DFT-HSE06 run on monoclinic hafnium(IV) oxide, (La_{Hf} + W_{Hf}) complex, charge 0, spin 1/2, about C1 symmetry, nucleus: Hf with 7 O at 2.04 to 2.39 Å, 3.47 Å from the atom with the most spin (remark: hardly checked against measurements for such a metal; the isotropic part lacks core polarization) finished: ¹⁷⁷Hf HFC principal value A_ii (lowest in magnitude) = 6.16 MHz, intermediate-magnitude principal value of the ¹⁷⁷Hf hyperfine tensor = 6.69 MHz, largest-magnitude principal value of the ¹⁷⁷Hf hyperfine tensor = 8.37 MHz
LAK on r2SCAN geometries run on amorphous Ga-Zn-O with Ga:Zn = 1:2, O atom (bonded to 3 Ga; 2.99 Å from the defect) at an O vacancy holding one H (charge +1; as H on metal; the missing O was bonded to 1 Ga and 2 Zn; nearest metals Ga at 1.8 Å, Zn at 1.9 Å, Zn at 2.6 Å, Zn at 3.4 Å and Ga at 3.4 Å) (remark: such values missed their lab check; a learned potential made the glass) finished: ¹⁷O quadrupolar coupling constant C_Q = 5.35 MHz